Simulation summary

* Ga$_3$MnMg$_2$ (Cmcm): DFT (r2SCAN) density 5.11 g/cm³, energy above competing phases -10 meV/atom, cohesive energy 2.73 eV/atom, states at Fermi level 0.32 per eV per atom
* NiCrO$_5$As (C2/c): r²SCAN+U density 4.80 g/cm³
* quadruple perovskite Fe$_4$Cu$_3$LaO$_{12}$: r²SCAN+U density 6.05 g/cm³, energy above competing phases -4 meV/atom
* Rb2PtC2 (P-3m1): r²SCAN+rVV10 density 5.05 g/cm³, cohesive energy 4.77 eV/atom
* NbTeCl (P31m): r²SCAN+rVV10 density 5.60 g/cm³, energy above competing phases 144 meV/atom, cohesive energy 4.46 eV/atom
* MoNaRb$_2$F$_6$ (Fm-3m): DFT (r2SCAN) density 4.21 g/cm³, energy above competing phases -52 meV/atom, cohesive energy 4.29 eV/atom [measured: density = 4.13 g/cm³ (elpasolite, powder)]
* Co2As (P4/nmm): DFT (r2SCAN) density 8.67 g/cm³, energy above competing phases 131 meV/atom, cohesive energy 4.11 eV/atom, states at Fermi level 0.24 per eV per atom [measured: Co2As (phase not stated): density = 8.28 g/cm³]
* TaTe$_2$Br$_6$ (P-1): r²SCAN+rVV10 density 5.02 g/cm³, energy above competing phases 19 meV/atom, cohesive energy 3.21 eV/atom
* double perovskite RuNiY$_2$O$_6$: r²SCAN+U density 6.37 g/cm³, energy above competing phases 12 meV/atom
* Mg$_2$Cu$_3$SbO$_6$ (C2/m): DFT (r2SCAN) density 5.34 g/cm³, cohesive energy 4.59 eV/atom
* Al$_2$Ti (P4/nmm): DFT (r2SCAN) density 3.58 g/cm³, energy above competing phases 17 meV/atom, cohesive energy 4.41 eV/atom, states at Fermi level 0.36 per eV per atom [measured: Al2Ti (I41/amd): density = 3.512 g/cm³ (X-ray density)]
* double perovskite MoMnBa$_2$O$_6$: DFT (r2SCAN) density 6.32 g/cm³, cohesive energy 5.68 eV/atom